With r2SCAN meta-GGA, we obtain for the P(C) defect in TiZrCN [R3m] (1 in 7) a length of lattice vector a of 3.211 Å, a lattice parameter c of 15.63 Å, an average of the 6 shortest interatomic distances from the doping site of 2.427 Å and a ΔV/V (per-atom volumes) of 3.515 %.